Calculated properties

* Nb3N2 in R-3c: hybrid DFT (HSE06) Λ at κ_cum/κL = 0.5 (HSE06 phonon BTE, 300 K) 114.9 nm, 4-phonon scattering normalised by total scattering for heat-transporting modes at 300 K (phonon Boltzmann equation, HSE06 hybrid DFT) 10.4 %, ΔκL/κL from natural to isotopically pure composition (HSE06, 300 K) 0.1 %
* Er4Si3 in I-43d: hybrid DFT (HSE06) Λ at κ_cum/κL = 0.5 (HSE06 phonon BTE, 300 K) 62.7 nm, 4-phonon scattering normalised by total scattering for heat-transporting modes at 300 K (phonon Boltzmann equation, HSE06 hybrid DFT) 7.6 %
* MgV4O10 in P-1: hybrid DFT (HSE06) Λ at κ_cum/κL = 0.5 (HSE06 phonon BTE, 300 K) 36.0 nm, 4-phonon scattering normalised by total scattering for heat-transporting modes at 300 K (phonon Boltzmann equation, HSE06 hybrid DFT) 5.2 %
* CoCrO4 in Cmcm: hybrid DFT (HSE06) Λ at κ_cum/κL = 0.5 (HSE06 phonon BTE, 300 K) 21.4 nm, 4-phonon scattering normalised by total scattering for heat-transporting modes at 300 K (phonon Boltzmann equation, HSE06 hybrid DFT) 7.2 %